Calculated properties

r²SCAN gives a nanosheet of ZrSeTe [P2$_{1}$/m, No. 11] (2-layer-thick film) an electron affinity of 5.09 eV.

HSE06+D3(BJ) gives arsenic substituting for selenium (site 5 of 5) in ZrSSe [P3m1, No. 156] (1 of 15 replaced) (remark: doubtful: it includes the strain energy of another functional's geometry) a substitution energy of 2.45 eV.

GGA-PBEsol predicts that the (110) surface of LaInOSe2 [Aem2] (5.3 Å film) has a computed smallest direct gap of 1.836 eV.

GGA-PBEsol predicts that a thin (001)-oriented layer of Nb$_{2}$HfGe (ca. 8 Å thick, in the ordered crystal's own setting) has a density of states within about 0.2 eV of the Fermi level of 0.929 states/eV per atom.

HSE gives the (11-20) surface of HfZrCu6 [R-3] (3.7 Å film) a computed band gap of 0.00 eV.

GGA-PBEsol predicts that Cs2CaI4 [I4/mmm] has an energy of formation of -1.78 eV/atom.

r2SCAN+rVV10 gives IrFeB [Fdd2, No. 43] a density of states within about 0.4 eV of the Fermi level of 0.475 states/eV per atom, a spin polarisation near the Fermi level of -53.75 % and a largest spin moment on one atom of 2.976 μB.

rVV10 gives a neutral vacant selenium site (3-fold site) in Zr$_{5}$P$_{2}$Se$_{4}$ [C2/m, No. 12] (pure-element reservoirs, 33-atom supercell) a defect formation energy of 2.81 eV.